DFT results

* Ge2Si (space group I41/amd), +2% isotropic strain within the (110) plane: PET-MAD-S 1.6 (machine-learned potential) energy relative to the unstrained cell 6.468 meV/atom, mean in-plane stress, positive in tension 2.303 GPa
* Ca4AsSbO (space group I4mm), +0.8% isotropic strain within the (100) plane: r2SCAN+D3(BJ) energy relative to the unstrained cell 1.159 meV/atom, mean in-plane stress, positive in tension 0.957 GPa